Simulation summary

1. orthorhombic Cd1 Cs1 O9 P3 (Pnma): DFT-r2SCAN cesium electric field gradient (V$_{zz}$) -6.91 ×10²¹ V/m², (V$_{xx}$ − V$_{yy}$)/V$_{zz}$ at the Cs site 0.97, Cs quadrupolar coupling constant C$_{Q}$ (absolute value) 0.573 MHz, Cs NQR frequency ν$_{NQR}$ (highest line) 0.110 MHz, cadmium electric field gradient (V$_{zz}$) 1.14 ×10²¹ V/m², (V$_{xx}$ − V$_{yy}$)/V$_{zz}$ at the Cd site 0.12